Simulation summary

According to binary-encounter-Bethe (BEB) theory on G0W0 levels//ωB97X-D3(BJ), gaseous MnH (name: manganese monohydride) (remark: not checked against measurements; a ground state's spin is unsure) has a total ionization cross section at an incident electron energy of 50 eV of 4.86 Å², a total ionization cross section at an incident electron energy of 70 eV of 4.86 Å², a total ionization cross section at an incident electron energy of 100 eV of 4.63 Å², a total ionization cross section at an incident electron energy of 200 eV of 3.74 Å², a total ionization cross section at an incident electron energy of 500 eV of 2.33 Å² and a total ionization cross section at an incident electron energy of 1000 eV of 1.46 Å².

At the binary-encounter-Bethe (BEB) theory on G0W0 levels//ωB97X-D3(BJ) level, gaseous Ge(hmds) (name: (bis(trimethylsilyl)amido)germanium) (remark: not checked against measurements) shows a total ionization cross section at an incident electron energy of 50 eV of 31.9 Å², a total ionization cross section at an incident electron energy of 70 eV of 32.8 Å², a total ionization cross section at an incident electron energy of 100 eV of 31.1 Å², a total ionization cross section at an incident electron energy of 200 eV of 23.7 Å², a total ionization cross section at an incident electron energy of 500 eV of 13.5 Å² and a total ionization cross section at an incident electron energy of 1000 eV of 8.07 Å².

According to binary-encounter-Bethe (BEB) theory on G0W0 levels//ωB97X-D3(BJ), gaseous Ni(CO)3(SMe2) (name: tricarbonyl(dimethyl sulfide)nickel) (remark: not checked against measurements) has a total ionization cross section at an incident electron energy of 50 eV of 20.3 Å², a total ionization cross section at an incident electron energy of 70 eV of 22.4 Å², a total ionization cross section at an incident electron energy of 100 eV of 22.8 Å², a total ionization cross section at an incident electron energy of 200 eV of 19.6 Å², a total ionization cross section at an incident electron energy of 500 eV of 12.5 Å² and a total ionization cross section at an incident electron energy of 1000 eV of 7.83 Å².

According to binary-encounter-Bethe (BEB) theory on G0W0 levels//ωB97X-D3(BJ), gaseous Nb(NH2) (name: amidoniobium) (remark: not checked against measurements) has a total ionization cross section at an incident electron energy of 50 eV of 10.8 Å², a total ionization cross section at an incident electron energy of 70 eV of 10.7 Å², a total ionization cross section at an incident electron energy of 100 eV of 10.1 Å², a total ionization cross section at an incident electron energy of 200 eV of 7.66 Å², a total ionization cross section at an incident electron energy of 500 eV of 4.39 Å² and a total ionization cross section at an incident electron energy of 1000 eV of 2.63 Å².

At the binary-encounter-Bethe (BEB) theory on G0W0 levels//ωB97X-D3(BJ) level, gaseous Rh(EtCp)(CO) (name: carbonyl(ethylcyclopentadienyl)rhodium) (remark: not checked against measurements; a ground state's spin is unsure) shows a total ionization cross section at an incident electron energy of 50 eV of 26.9 Å², a total ionization cross section at an incident electron energy of 70 eV of 28.3 Å², a total ionization cross section at an incident electron energy of 100 eV of 27.7 Å², a total ionization cross section at an incident electron energy of 200 eV of 22.2 Å², a total ionization cross section at an incident electron energy of 500 eV of 13.1 Å² and a total ionization cross section at an incident electron energy of 1000 eV of 8.00 Å².

According to binary-encounter-Bethe (BEB) theory on G0W0 levels//ωB97X-D3(BJ), gaseous Mo(C4H6) (name: (butadiene)molybdenum) (remark: not checked against measurements; a ground state's spin is unsure) has a total ionization cross section at an incident electron energy of 50 eV of 19.8 Å², a total ionization cross section at an incident electron energy of 70 eV of 20.1 Å², a total ionization cross section at an incident electron energy of 100 eV of 19.0 Å², a total ionization cross section at an incident electron energy of 200 eV of 14.6 Å², a total ionization cross section at an incident electron energy of 500 eV of 8.36 Å² and a total ionization cross section at an incident electron energy of 1000 eV of 5.02 Å².

At the binary-encounter-Bethe (BEB) theory on Hartree-Fock orbitals with an ωB97M-V threshold level, gaseous YCl2(NiPr2) (name: dichloro(diisopropylamido)yttrium) (remark: not checked against measurements) shows a total ionization cross section at an incident electron energy of 50 eV of 25.8 Å², a total ionization cross section at an incident electron energy of 70 eV of 27.5 Å², a total ionization cross section at an incident electron energy of 100 eV of 26.7 Å², a total ionization cross section at an incident electron energy of 200 eV of 21.1 Å², a total ionization cross section at an incident electron energy of 500 eV of 12.3 Å² and a total ionization cross section at an incident electron energy of 1000 eV of 7.47 Å².

At the binary-encounter-Bethe (BEB) theory on G0W0 levels//ωB97X-D3(BJ) level, gaseous NbO(NH2) (name: amidooxoniobium) (remark: not checked against measurements) shows a total ionization cross section at an incident electron energy of 50 eV of 9.92 Å², a total ionization cross section at an incident electron energy of 70 eV of 10.4 Å², a total ionization cross section at an incident electron energy of 100 eV of 10.1 Å², a total ionization cross section at an incident electron energy of 200 eV of 8.11 Å², a total ionization cross section at an incident electron energy of 500 eV of 4.83 Å² and a total ionization cross section at an incident electron energy of 1000 eV of 2.95 Å².